compound	symmetry	case	functional	result
trigonal MoHgAsPSe₂	P3m1	-	r²SCAN+rVV10	volume 22.4 Å^3/atom
ZrCuSiAs-type LaMnAsO	P4/nmm	-	r2SCAN	G 43 GPa; Young's modulus E 108 GPa
monoclinic Ta₅ZrC₅	C2/m	-	r²SCAN with the coupling to phonons	r2SCAN Sommerfeld coefficient 10.78 mJ/(mol K²)
hexagonal SnTiHf₄C₄	P6₃mc	-	Meep, on r²SCAN	wire-grid ER (248 nm) 32.0 dB; TM transmittance of the wire grid at 248 nm 44 %
γ-WSr₃O₆	-	-	r²SCANh	formation energy per atom -2.98 eV atom⁻¹
cubic HfOSe	P2₁3	-	r2SCAN	net spin moment 0.00 μ_B/atom
triclinic Zr₃Nd₂O₉	P-1	-	r²SCAN, harmonic	r2SCAN frequency of the lowest optical mode at Γ (negative values denote imaginary frequencies) 75 cm-1; highest Γ-point phonon frequency without LO-TO splitting (r2SCAN) 774 cm-1; r2SCAN minimum phonon frequency ω_min over cell-doubling modes (< 0 if imaginary) 50 cm-1; r²SCAN minimum phonon frequency (negative if imaginary, otherwise set to 0) 0 cm-1; phonon cutoff frequency from r2SCAN 775 cm-1; average phonon frequency (r2SCAN) 334 cm-1
RuO2	P42/mnm	-	r2SCAN	58.4 nm reflectivity calculated with time-dependent DFT 11.7 %; 30.4 nm reflectivity calculated with time-dependent DFT 1.63 %; TDDFT absorption depth at 58.4 nm 6.4 nm; TDDFT absorption depth at 30.4 nm 12.7 nm
orthorhombic Zn₂MgCaO₄	Cmc2₁	-	r2SCAN	B0 119 GPa
trigonal Nb₂Ti	P-3m1	spin-orbit: if heavy	isotropic Eliashberg theory in r²SCAN	r2SCAN superconducting transition temperature from isotropic Eliashberg theory including any spin-orbit correction 18.2 K
tetragonal Tc₄WSi₃(001) surface	I4/mcm	-	r2SCAN	E_surf 2.26 J m⁻²
orthorhombic Bi₂SnCuCo₃Zr₃	Imm2	-	r²SCAN+rVV10	net spin moment 0.00 μ_B/atom
orthorhombic AuRbS	Cmcm	-	r2SCAN	ρ_calc 5.70 g/cc; E_compound − E_competing phases -27 meV atom⁻¹
K2Ni2O3	I213	-	r²SCAN+U	net spin moment 0.00 μ_B/atom
orthorhombic TaOF₃	Immm	-	r²SCAN+rVV10	G 66 GPa; Young's modulus E 157 GPa
triclinic ZrMg₄N₄	P-1	-	HSE06	theoretical band-gap energy 2.43 eV